| crystal | space group | case | theory | work function [eV] |
|---|---|---|---|---|
| NiCuSb$_{2}$ | #164 | (11-20)-oriented surface, NM calculation | DFT (r2SCAN) | 4.64 |
| IrGa | #198 | (201)-oriented surface | DFT (r2SCAN) | 4.90 |
| Ni$_{2}$GaSi | #11 | (10-2)-oriented surface, NM calculation | DFT (PBEsol) | 4.65 |
| Hf$_{6}$Ag$_{2}$Hg$_{4}$N$_{3}$ | #12 | (13-2)-oriented surface | DFT (r2SCAN) | 3.84 |
| Rh2FeGa | Fm-3m | (331) surface | DFT (r2SCAN) | 4.42 |
| Fe$_{2}$Pd$_{7}$ | #12 | (31-2)-oriented surface | DFT (r2SCAN) | 4.87 |
| MoN2 | R-3m | (01-12) surface | r2SCAN+rVV10 | 3.57 |
| Sc$_{2}$HfCO$_{2}$ | #194 | (10-12)-oriented surface | DFT-LDA | 3.35 |